DFT results

C6H9N3S2 (space group P2_1, monoclinic) / OFR2 (remark: doubtful) / hole mass (harmonic mean over directions) 3.285 m_e